Simulation summary

Within DFT-HSE06, a complex of a sulfur vacancy defect and a fluorine substitutional on sulfur in 2H-MoS$_{2}$ in #194 is found to have an association energy (positive if bound) for (F$_{\mathrm{S}}$-Vac$_{\mathrm{S}}$)[0] formed from F$_{\mathrm{S}}$[0] + Vac$_{\mathrm{S}}$[0] of 0.30 eV and an association energy (positive if bound) for (F$_{\mathrm{S}}$-Vac$_{\mathrm{S}}$)[-1] formed from F$_{\mathrm{S}}$[0] + Vac$_{\mathrm{S}}$[-1] of 0.17 eV. Within DFT-r2SCAN, Al on Zn's site next to Cl on Te's site in ZnTe in F-43m (remark: the host may rearrange around Al_Zn–Cl_Te(0); Al_Zn–Cl_Te can rearrange into a lower defect; the host may rearrange around Cl_Te(-1)) is found to have an association energy (positive if bound) for (Al$_{\mathrm{Zn}}$-Cl$_{\mathrm{Te}}$)[0] formed from Al$_{\mathrm{Zn}}$[+1] + Cl$_{\mathrm{Te}}$[-1] of 0.61 eV. Within PBE0, N on O's site next to Y on Zr's site in monoclinic ZrO2 in P21/c is found to have an association energy (positive if bound) for (N$_{\mathrm{O}}$-Y$_{\mathrm{Zr}}$)[+4] formed from N$_{\mathrm{O}}$[+5] + Y$_{\mathrm{Zr}}$[-1] of 1.10 eV, an association energy (positive if bound) for (N$_{\mathrm{O}}$-Y$_{\mathrm{Zr}}$)[+3] formed from N$_{\mathrm{O}}$[+4] + Y$_{\mathrm{Zr}}$[-1] of 1.01 eV, an association energy (positive if bound) for (N$_{\mathrm{O}}$-Y$_{\mathrm{Zr}}$)[+1] formed from N$_{\mathrm{O}}$[+2] + Y$_{\mathrm{Zr}}$[-1] of 0.58 eV and an association energy (positive if bound) for (N$_{\mathrm{O}}$-Y$_{\mathrm{Zr}}$)[-2] formed from N$_{\mathrm{O}}$[-1] + Y$_{\mathrm{Zr}}$[-1] of -0.34 eV. Within DFT-r2SCAN, N on P's site next to Si on In's site in zinc-blende InP in F-43m is found to have an association energy (positive if bound) for (N$_{\mathrm{P}}$-Si$_{\mathrm{In}}$)[+1] formed from N$_{\mathrm{P}}$[0] + Si$_{\mathrm{In}}$[+1] of -0.02 eV. A complex of a zinc substitutional on aluminum and a hafnium substitutional on aluminum in wurtzite AlN in #186 was studied in DFT-r2SCAN, where its association energy (positive if bound) for (Hf$_{\mathrm{Al}}$-Zn$_{\mathrm{Al}}$)[+1] formed from Hf$_{\mathrm{Al}}$[+1] + Zn$_{\mathrm{Al}}$[0] equals 0.17 eV, its association energy (positive if bound) for (Hf$_{\mathrm{Al}}$-Zn$_{\mathrm{Al}}$)[0] formed from Hf$_{\mathrm{Al}}$[+1] + Zn$_{\mathrm{Al}}$[-1] equals 0.66 eV and its association energy (positive if bound) for (Hf$_{\mathrm{Al}}$-Zn$_{\mathrm{Al}}$)[-1] formed from Hf$_{\mathrm{Al}}$[0] + Zn$_{\mathrm{Al}}$[-1] equals 0.20 eV. A complex of a lanthanum substitutional on hafnium and a carbon substitutional on oxygen in monoclinic HfO$_{2}$ in #14 was studied in DFT-HSE06, where its association energy (positive if bound) for Fermi energy at mid-gap equals 1.53 eV, its association energy (positive if bound) for Fermi energy at the conduction band edge equals -0.91 eV and its association energy (positive if bound) for neutral pair from neutral constituents equals 3.30 eV. Within DFT-HSE06, Al on Si's site next to La on Zr's site in ZrSiO4 in I41/amd (remark: the host may rearrange around Al_Si–La_Zr(+1)) is found to have an association energy (positive if bound) for (Al$_{\mathrm{Si}}$-La$_{\mathrm{Zr}}$)[+1] formed from Al$_{\mathrm{Si}}$[+1] + La$_{\mathrm{Zr}}$[0] of 0.63 eV. As on Si's site next to Te on Si's site in diamond cubic Si in Fd-3m was studied in DFT-r2SCAN, where its association energy (positive if bound) for (As$_{\mathrm{Si}}$-Te$_{\mathrm{Si}}$)[+2] formed from As$_{\mathrm{Si}}$[+1] + Te$_{\mathrm{Si}}$[+1] equals -0.24 eV and its association energy (positive if bound) for (As$_{\mathrm{Si}}$-Te$_{\mathrm{Si}}$)[+1] formed from As$_{\mathrm{Si}}$[+1] + Te$_{\mathrm{Si}}$[0] equals 0.55 eV. Within DFT-r2SCAN, C on O's site next to C on O's site in α-quartz SiO2 in P3221 is found to have an association energy (positive if bound) for (C$_{\mathrm{O}}$-C$_{\mathrm{O}}$)[0] formed from C$_{\mathrm{O}}$[0] + C$_{\mathrm{O}}$[0] of 4.40 eV and an association energy (positive if bound) for (C$_{\mathrm{O}}$-C$_{\mathrm{O}}$)[-1] formed from C$_{\mathrm{O}}$[-1] + C$_{\mathrm{O}}$[0] of 3.62 eV. Within DFT-HSE06, a complex of a hafnium substitutional on yttrium and a hafnium substitutional on yttrium in cubic Y$_{2}$O$_{3}$ is found to have an association energy (positive if bound) for Fermi level at the host's own trapped hole's level of -0.31 eV, an association energy (positive if bound) for Fermi energy at mid-gap of -0.31 eV, an association energy (positive if bound) for Fermi energy at the conduction band edge of 0.06 eV and an association energy (positive if bound) for neutral pair from neutral constituents of 0.14 eV. Within DFT-HSE06, a complex of an aluminum vacancy defect and a nitrogen substitutional on oxygen in theta-Al$_{2}$O$_{3}$ in #12 (remark: N_O–v_Al(+2) can rearrange into a lower defect; N_O–v_Al can rearrange into a lower defect; the host may rearrange around v_Al(+1)) is found to have an association energy (positive if bound) for (N$_{\mathrm{O}}$-Vac$_{\mathrm{Al}}$)[+2] formed from N$_{\mathrm{O}}$[+1] + Vac$_{\mathrm{Al}}$[+1] of 5.38 eV. A complex of a phosphorus substitutional on silicon and a carbon-on-silicon antisite defect in zinc-blende SiC was studied in DFT-HSE06, where its association energy (positive if bound) for (C$_{\mathrm{Si}}$-P$_{\mathrm{Si}}$)[+1] formed from C$_{\mathrm{Si}}$[0] + P$_{\mathrm{Si}}$[+1] equals 0.00 eV. Within DFT-HSE06, a complex of oxygen in an interstitial position and an oxygen substitutional on nitrogen in beta-Si$_{3}$N$_{4}$ in #176 is found to have an association energy (positive if bound) for (O$_{\mathrm{N}}$-O$_{\mathrm{i}}$)[0] formed from O$_{\mathrm{N}}$[+1] + O$_{\mathrm{i}}$[-1] of 2.23 eV. Within DFT-HSE06, a complex of hydrogen in an interstitial position and an oxygen vacancy defect in rutile (TiO$_{2}$) (remark: sensitive to the host's soft mode; the atom fills the vacancy) is found to have an association energy (positive if bound) for Fermi level at the host's own trapped electron's level of 0.80 eV and an association energy (positive if bound) for neutral pair from neutral constituents of 0.80 eV. Within DFT-r2SCAN, a complex of a tantalum substitutional on hafnium and an aluminum substitutional on zirconium in monoclinic HfZrO$_{4}$ in #7 (modeled as an ordered alloy) (remark: some electrons of Al_Zr–Ta_Hf(-3) may be the host's own) is found to have an association energy (positive if bound) for (Al$_{\mathrm{Zr}}$-Ta$_{\mathrm{Hf}}$)[-3] formed from Al$_{\mathrm{Zr}}$[-1] + Ta$_{\mathrm{Hf}}$[-2] of -0.01 eV. Within DFT-r2SCAN, a complex of hydrogen in an interstitial position and a silicon substitutional on gallium in cubic GaP is found to have an association energy (positive if bound) for (Si$_{\mathrm{Ga}}$-H$_{\mathrm{i}}$)[+2] formed from Si$_{\mathrm{Ga}}$[+1] + H$_{\mathrm{i}}$[+1] of -0.31 eV and an association energy (positive if bound) for (Si$_{\mathrm{Ga}}$-H$_{\mathrm{i}}$)[0] formed from Si$_{\mathrm{Ga}}$[+1] + H$_{\mathrm{i}}$[-1] of 1.11 eV. A complex of oxygen at a substitutional site and oxygen at a substitutional site in cubic C in #227 was studied in DFT-HSE06, where its association energy (positive if bound) for (O$_{\mathrm{C}}$-O$_{\mathrm{C}}$)[+2] formed from O$_{\mathrm{C}}$[+1] + O$_{\mathrm{C}}$[+1] equals 4.49 eV, its association energy (positive if bound) for (O$_{\mathrm{C}}$-O$_{\mathrm{C}}$)[+1] formed from O$_{\mathrm{C}}$[0] + O$_{\mathrm{C}}$[+1] equals 4.99 eV, its association energy (positive if bound) for (O$_{\mathrm{C}}$-O$_{\mathrm{C}}$)[0] formed from O$_{\mathrm{C}}$[0] + O$_{\mathrm{C}}$[0] equals 4.90 eV, its association energy (positive if bound) for (O$_{\mathrm{C}}$-O$_{\mathrm{C}}$)[-1] formed from O$_{\mathrm{C}}$[-1] + O$_{\mathrm{C}}$[0] equals 4.84 eV and its association energy (positive if bound) for (O$_{\mathrm{C}}$-O$_{\mathrm{C}}$)[-2] formed from O$_{\mathrm{C}}$[-1] + O$_{\mathrm{C}}$[-1] equals 4.04 eV. Within DFT-HSE06, an oxygen–germanium divacancy in tetragonal GeO$_{2}$ (remark: v_Ge–v_O can rearrange into a lower defect; v_Ge(-4) may not be converged; v_Ge can rearrange into a lower defect) is found to have an association energy (positive if bound) for Fermi energy at the conduction band edge of 2.31 eV. A zinc divacancy in monoclinic InGaZnO$_{4}$ in #10 (modeled as an ordered alloy) was studied in DFT-r2SCAN (remark: v_Zn–v_Zn(0) can rearrange into a lower defect; v_Zn–v_Zn can rearrange into a lower defect; the host may rearrange around v_Zn(+1); a lower state of v_Zn(+1) may be missing), where its association energy (positive if bound) for (Vac$_{\mathrm{Zn}}$-Vac$_{\mathrm{Zn}}$)[0] formed from Vac$_{\mathrm{Zn}}$[-1] + Vac$_{\mathrm{Zn}}$[+1] equals 1.50 eV. Within DFT-r2SCAN, a complex of a magnesium substitutional on zinc and a magnesium substitutional on zinc in wurtzite ZnO in #186 is found to have an association energy (positive if bound) for (Mg$_{\mathrm{Zn}}$-Mg$_{\mathrm{Zn}}$)[0] formed from Mg$_{\mathrm{Zn}}$[0] + Mg$_{\mathrm{Zn}}$[0] of 0.00 eV. A complex of a silicon substitutional on indium and a silicon substitutional on indium in bixbyite In$_{2}$O$_{3}$ in #206 was studied in DFT-r2SCAN, where its association energy (positive if bound) for (Si$_{\mathrm{In}}$-Si$_{\mathrm{In}}$)[+2] formed from Si$_{\mathrm{In}}$[+1] + Si$_{\mathrm{In}}$[+1] equals 0.38 eV. A complex of a strontium substitutional on lanthanum and a nitrogen substitutional on oxygen in A-type La$_{2}$O$_{3}$ was studied in DFT-r2SCAN (remark: N_O–Sr_La(+6) may not be converged; the host may rearrange around N_O(+7); N_O(+7) may not be converged), where its association energy (positive if bound) for (N$_{\mathrm{O}}$-Sr$_{\mathrm{La}}$)[+6] formed from N$_{\mathrm{O}}$[+7] + Sr$_{\mathrm{La}}$[-1] equals 1.43 eV. Within DFT-r2SCAN, a complex of fluorine in an interstitial position and an arsenic substitutional on nitrogen in hexagonal GaN (remark: As_N–F_i can rearrange into a lower defect; F_i can rearrange into a lower defect) is found to have an association energy (positive if bound) for (As$_{\mathrm{N}}$-F$_{\mathrm{i}}$)[-1] formed from As$_{\mathrm{N}}$[0] + F$_{\mathrm{i}}$[-1] of -0.02 eV.